Simulation summary

DFT (r2SCAN) run on CsCl-type CoSi (space group Pm-3m), Au substituting for Co, 12.5% Au finished: unit-cell edge length a = 2.819 angstrom, average bond length at the dopant site (8 nearest neighbors) = 2.555 angstrom, relative change in volume per atom = 6.233 %
DFT (PBEsol) run on LTO La2NiO4, P incorporated on the O sublattice (next to 2 Ni), 6.25% P doping finished: unit-cell edge length a = 5.651 angstrom, lattice parameter b = 13.02 angstrom, unit-cell parameter c = 5.255 angstrom, average bond length at the dopant site (2 nearest neighbors) = 2.070 angstrom, relative change in volume per atom = 6.669 %
DFT (r2SCAN) run on monoclinic O4SiSr2, Hf incorporated on the Sr sublattice (8-fold site), site fraction 1/8 finished: unit-cell edge length a = 5.598 angstrom, lattice parameter b = 7.091 angstrom, unit-cell parameter c = 10.86 angstrom, average bond length at the dopant site (8 nearest neighbors) = 2.457 angstrom, relative change in volume per atom = -2.236 %
DFT (r2SCAN) run on MoO4Zn, Cd incorporated on the Zn sublattice in a sheet, site fraction 1/6 finished: unit-cell edge length a = 4.783 angstrom, lattice parameter b = 4.877 angstrom, z_max − z_min of the atomic positions = 4.578 angstrom, average bond length at the dopant site (4 nearest neighbors) = 2.159 angstrom, relative change in area per atom = 1.823 %
DFT (PBEsol) run on Co3Pd (space group #187) finished: unit-cell edge length a = 2.569 angstrom, unit-cell parameter c = 8.146 angstrom, D_calc = 10.10 g/cm^3, mean distance to the closest neighbouring atom = 2.456 angstrom, average distance d_avg from Pd to the 12 nearest atoms = 2.595 angstrom
DFT (r2SCAN) run on MgPt2 (space group #141) finished: unit-cell edge length a = 3.911 angstrom, unit-cell parameter c = 24.10 angstrom
DFT (r2SCAN) run on HfZrTaSe6, sheet finished: unit-cell edge length a = 6.383 angstrom, z_max − z_min of the atomic positions = 3.178 angstrom
DFT (PBEsol) run on Hf2NbO8Ti (space group #25), Er incorporated on the Hf sublattice (site 2 of 2), site fraction 1/4 finished: unit-cell edge length a = 3.935 angstrom, lattice parameter b = 3.902 angstrom, unit-cell parameter c = 10.32 angstrom, average bond length at the dopant site (6 nearest neighbors) = 2.227 angstrom, relative change in volume per atom = 3.139 %
DFT (r2SCAN) run on Cd3SnSe4 (space group I-42m), In substituting for Sn, 1 in 4 finished: unit-cell edge length a = 6.276 angstrom, unit-cell parameter c = 12.51 angstrom, average bond length at the dopant site (4 nearest neighbors) = 2.745 angstrom, relative change in volume per atom = -0.770 %
DFT (r2SCAN) run on CrNbO6Sr2 (space group #12) (remark: not the ground state) finished: unit-cell edge length a = 9.647 angstrom, lattice parameter b = 5.568 angstrom, unit-cell parameter c = 5.588 angstrom
DFT (r2SCAN) run on Au4InSn2 (space group Pbam), Pt substituting for Au (next to 2 Au, 2 In and 3 Sn), 1 in 16 finished: unit-cell edge length a = 7.577 angstrom, lattice parameter b = 10.25 angstrom, unit-cell parameter c = 4.071 angstrom, average bond length at the dopant site (7 nearest neighbors) = 2.748 angstrom, relative change in volume per atom = -0.964 %
DFT (r2SCAN) run on Ti5CuSb2 (space group I4/mcm) finished: unit-cell edge length a = 10.40 angstrom, unit-cell parameter c = 5.122 angstrom [experiment: a = 10.48, c = 5.242 Å (powder, X-ray Rietveld refinement)]